First-principles data

Crystal, Space group, Functional, Remark, Energy of mixing from BaLaAu2Sn2 and SrLaAu2Sn2 in the P-3m1 structure [meV/atom]
BaSrLa2Au4Sn4, "C2/m, no. 12", HSE06, doubtful: the cell and its end members may not have kept one structure, -0.658